Ba₈La₁₅O₃₂Sc (R-3m, #166); HSE06; formation enthalpy: -3.25 eV/atom
tetragonal O₇Ru₂Sr₃; r²SCAN; formation enthalpy: -2.23 eV/atom
As₂FeV (Pbcn, #60), without spin polarization; r²SCAN; formation enthalpy: -0.22 eV/atom
Bi2In3S7 (C2/m); r2SCAN+rVV10; formation enthalpy: -0.58 eV/atom